{"formula": "gaseous Hdmap", "case": "10 Pa in 100 Pa of N2, Hdmap: 1-dimethylamino-2-propanol", "xc": "unimolecular rate theory on r²SCAN-D4//PBE0-D3(BJ)", "remark": "the same calculation in ωB97M-V missed its lab check on main-group rates; faster routes may be missing", "log10 of an upper bound on the total one-step unimolecular decomposition rate in s⁻¹ (100 °C)": -20.1, "log10 of an upper bound on the total one-step unimolecular decomposition rate in s⁻¹ (200 °C)": -11.5, "log10 of an upper bound on the total one-step unimolecular decomposition rate in s⁻¹ (300 °C)": -5.8, "log10 of an upper bound on the total one-step unimolecular decomposition rate in s⁻¹ (400 °C)": -1.8, "temperature at which an upper bound on the total one-step unimolecular decomposition rate reaches 0.01 s⁻¹ [°C]": 395}
{"formula": "gaseous Co(tmeda)Cl2", "case": "10 Pa in 100 Pa of N2, tmeda: tetramethylethylenediamine", "xc": "unimolecular rate theory on ωB97M(2)//PBE0-D3(BJ)", "remark": "the same calculation in ωB97M-V missed its lab check on main-group rates", "log10 of an upper bound on the total one-step unimolecular decomposition rate in s⁻¹ (100 °C)": -12.8, "log10 of an upper bound on the total one-step unimolecular decomposition rate in s⁻¹ (200 °C)": -6.2, "log10 of an upper bound on the total one-step unimolecular decomposition rate in s⁻¹ (300 °C)": -1.9, "log10 of an upper bound on the total one-step unimolecular decomposition rate in s⁻¹ (400 °C)": 1.1, "temperature at which an upper bound on the total one-step unimolecular decomposition rate reaches 0.01 s⁻¹ [°C]": 295}
{"formula": "gaseous MoCl4", "case": "10 Pa in 100 Pa N2", "xc": "unimolecular rate theory on CCSD(T)//PBE0-D3(BJ)", "remark": "the same calculation in ωB97M-V missed its lab check on main-group rates", "log10 of an upper bound on the total one-step unimolecular decomposition rate in s⁻¹ (100 °C)": -27.8, "log10 of an upper bound on the total one-step unimolecular decomposition rate in s⁻¹ (200 °C)": -18.7, "log10 of an upper bound on the total one-step unimolecular decomposition rate in s⁻¹ (300 °C)": -13.0, "log10 of an upper bound on the total one-step unimolecular decomposition rate in s⁻¹ (400 °C)": -9.2, "temperature at which an upper bound on the total one-step unimolecular decomposition rate reaches 0.01 s⁻¹ [°C]": 745}
{"formula": "gaseous HfF3", "case": "10 Pa in 100 Pa N2", "xc": "unimolecular rate theory on ωB97M(2)//PBE0-D3(BJ)", "remark": "the same calculation in ωB97M-V missed its lab check on main-group rates", "log10 of an upper bound on the total one-step unimolecular decomposition rate in s⁻¹ (100 °C)": -74.8, "log10 of an upper bound on the total one-step unimolecular decomposition rate in s⁻¹ (200 °C)": -56.1, "log10 of an upper bound on the total one-step unimolecular decomposition rate in s⁻¹ (300 °C)": -44.0, "log10 of an upper bound on the total one-step unimolecular decomposition rate in s⁻¹ (400 °C)": -35.6}